Calculated properties

Calculations on a slab model of the orthorhombic Pca21 HfO2 (011) surface (free-standing, 8 cation layers) (polar along c, added NH2⁻/H⁺ ion pairs at 1 per 37 Å² cell, anion on the positive face and cation on the negative) with r²SCAN+rVV10 (remark: not checked against measurements) yield a specific surface energy (mean of both faces, relative to the crystal and free NH3 at 0 K) of 1.61 J/m^2, a formation energy relative to monoclinic P21/c bulk and gas-phase NH3 at 0 K of 511.3 meV per cation and an energy of the parent bulk crystal relative to the bulk monoclinic (P21/c) phase of 44.8 meV per cation.
With one-shot HSE06 on r²SCAN+rVV10 orbitals and geometries, we obtain for a vacuum-separated ZrO2 (101) slab containing 5 cation planes and constructed from the tetragonal structure (space group P42/nmc) (indexing cell 3.6 Å × 3.6 Å × 5.2 Å, H2O uptake of 3 per 45 Å² per side) (remark: the same calculation in r2SCAN+rVV10 missed its lab check) a specific surface energy (mean of both faces, relative to the crystal and free H2O at 0 K) of 0.03 J/m^2 and an average adsorption energy E_ads per H2O molecule, referenced to the clean slab (negative if favourable) of -1.072 eV.
Calculations on a slab model of the orthorhombic Pca21 Hf0.5Zr0.5O2 (110) surface (free-standing, 8 cation layers) (P ∥ c, alt. Hf/Zr planes, O swapped for NH on both sides, 1 per side per 37 Å²) with r²SCAN+rVV10 (remark: not checked against measurements) yield a specific surface energy (mean of both faces, relative to the crystal and free NH3 and H2O at 0 K) of 2.46 J/m^2, a ΔE vs. bulk m-phase (P21/c) and free NH3 and H2O at 0 K of 747.4 meV per cation, an energy of the parent bulk crystal relative to the bulk monoclinic (P21/c) phase of 39.3 meV per cation and an E_sub per O replaced by NH (referenced to the clean slab, NH3 consumed, H2O formed, negative if favored) of 1.155 eV.